First-principles data

anatase TiO2 with 1 La for Ti and 1 P for Ti in 8 formula units, lowest arrangement found, stress-free, space group P1, the ideal anatase cell's axes a ≤ b; GGA-PBEsol (remark: not checked against measurements; the anatase cell is probably only metastable; the anatase cell is partly reconstructed; includes local shifts around the defects); polar displacement parallel to a averaged over titanium sites: 0.083 Å; average polar shift of Ti in the b direction: 0.135 Å; average Ti polar off-centering along c: 0.006 Å; ionic polarization calculated from formal charges: 66.2 μC cm⁻²